First-principles data

When Sc2Co3Ga (R-3m) (+0.5% uniaxial strain along [1-100]) is calculated with DFT (PBEsol), the volume is 13.6 Å^3/atom.
We ran DFT (PBEsol) on AgInSSe (R-3m, no. 166) and found that its softest optical mode frequency at q = 0 (negative if unstable) is 34.82 cm⁻¹.